Simulation summary

Within DFT (PBEsol), BaGe<sub>8</sub>Mg<sub>3</sub>O<sub>20</sub> [Pm] is found to have an onset energy of strong light absorption (abs. coeff. 10/μm) of 4.170 eV, a reflectivity at 589 nm of 12.55 %, a n at 589 nm of 2.097, a 589 nm extinction coefficient of 0.000, a n at 193 nm of 2.157 and a 193 nm extinction coefficient of 0.616.
lead metastannate [C2/m] was studied in HSE06 hybrid DFT, where its onset energy of strong light absorption (abs. coeff. 10/μm) equals 3.726 eV, its reflectivity at 589 nm equals 14.93 %, its n at 589 nm equals 2.259, its 589 nm extinction coefficient equals 0.000, its n at 193 nm equals 2.180 and its 193 nm extinction coefficient equals 0.953.
When MgTiO3 (geikielite (hexagonal), R-3) is measured, the refractive index is 2.19 (mean index). Within r2SCAN meta-GGA, MgTiO3 [R-3c] is found to have an onset energy of strong light absorption (abs. coeff. 10/μm) of 3.251 eV, a reflectivity at 589 nm of 18.24 %, a n at 589 nm of 2.491, a 589 nm extinction coefficient of 0.000, a n at 193 nm of 2.036 and a 193 nm extinction coefficient of 1.067.
InNbO<sub>8</sub>P<sub>2</sub> [C2/m] (at 9 gigapascals) was studied in DFT (PBEsol), where its onset energy of strong light absorption (abs. coeff. 10/μm) equals 0.740 eV, its n at 193 nm equals 1.805 and its 193 nm extinction coefficient equals 0.745.